At the HSE06+D3(BJ)-ATM level, the neutral oxygen vacancy (site 6 of 8) in monoclinic Mg₂InAl₃O₈ [No. 8] (56-atom cell) shows a calculated widest band gap in the vicinity of the Fermi level of 2.636 eV and a calculated highest occupied to lowest unoccupied eigenvalue gap of 2.636 eV. At the HSE level, trigonal Mg₂ZnO₃ [No. 164] shows a calculated widest band gap in the vicinity of the Fermi level of 4.063 eV and a calculated highest occupied to lowest unoccupied eigenvalue gap of 4.063 eV. According to LDA, nitrogen incorporated on the oxygen sublattice (4-fold site) in monoclinic hafnia (6.25% N) has a calculated widest band gap in the vicinity of the Fermi level of 3.348 eV and a calculated highest occupied to lowest unoccupied eigenvalue gap of 0.098 eV. When undoped HfO2 (monoclinic, P21/c) is measured, the band gap is 5.7 eV. At the PBE+D3(BJ) level, the neutral lithium interstitial in rhombohedral InGa₂AlO₆ [No. 146] (40-atom cell) shows a calculated widest band gap in the vicinity of the Fermi level of 2.592 eV and a calculated highest occupied to lowest unoccupied eigenvalue gap of 0.000 eV. At the GGA-PBEsol level, germanium incorporated on the antimony sublattice (site 1 of 2) in monoclinic SrEuMg₄Sb₄ [No. 10] (25% Ge) shows a calculated widest band gap in the vicinity of the Fermi level of 0.243 eV and a calculated highest occupied to lowest unoccupied eigenvalue gap of 0.000 eV. According to GGA-PBEsol, rhombohedral In₂GaAlO₆ [No. 146] has a calculated widest band gap in the vicinity of the Fermi level of 2.112 eV and a calculated highest occupied to lowest unoccupied eigenvalue gap of 2.112 eV. At the HSE06@PBE level, orthorhombic InGaS₂ [No. 31] shows a calculated widest band gap in the vicinity of the Fermi level of 2.139 eV and a calculated highest occupied to lowest unoccupied eigenvalue gap of 2.139 eV. At the r2SCAN+rVV10 level, triclinic hafnium tetrachloride [No. 2] shows a calculated widest band gap in the vicinity of the Fermi level of 4.370 eV and a calculated highest occupied to lowest unoccupied eigenvalue gap of 4.370 eV. According to PBE0@PBE, monoclinic strontium tungstate [No. 15] has a calculated widest band gap in the vicinity of the Fermi level of 6.962 eV and a calculated highest occupied to lowest unoccupied eigenvalue gap of 6.962 eV. According to r²SCAN, hexagonal NaBeAs [No. 194] has a calculated widest band gap in the vicinity of the Fermi level of 1.667 eV and a calculated highest occupied to lowest unoccupied eigenvalue gap of 1.667 eV. At the HSE level, hexagonal copper indium sulfide [No. 194] shows a calculated widest band gap in the vicinity of the Fermi level of 1.950 eV and a calculated highest occupied to lowest unoccupied eigenvalue gap of 1.950 eV. Experimentally, CuInS2 (tetragonal, I-42d) has a band gap of 1.5 eV (direct). At the LDA level, indium incorporated on the tin sublattice in 2H-tin(IV) sulfide [No. 164] (1 in 9) (remark: doubtful) shows a calculated widest band gap in the vicinity of the Fermi level of 0.857 eV. As measured, SnS2 (P-3m1) has a band gap of 2.2 eV (n-type).